Pt2NiSn [P4/mmm] by r2SCAN → total magnetic moment per atom 0.00 μB/atom
LaYPdPt [Amm2] by r2SCAN → nearest-neighbour bond length d(La–Pt) 2.95 Å, nearest-neighbour bond length d(Pd–Pt) 2.96 Å, nearest-neighbour bond length d(Y–Pt) 3.02 Å
Sc2S2BrCl [Pmm2] by r²SCAN+rVV10 → Cl quadrupolar coupling constant CQ (absolute value) 9.69 MHz, highest-frequency Cl NQR line 5.12 MHz
Ag5Cu2F12 [Cm] by r²SCAN+U → 4d orbital population per Ag atom (occupied states) 9.6, EF-referenced center of mass of the occupied Ag 4d partial DOS -1.74 eV, 3d orbital population per Cu atom (occupied states) 9.1, EF-referenced center of mass of the occupied Cu 3d partial DOS -3.65 eV, 2p orbital population per F atom (occupied states) 5.7, EF-referenced center of mass of the occupied F 2p partial DOS -3.80 eV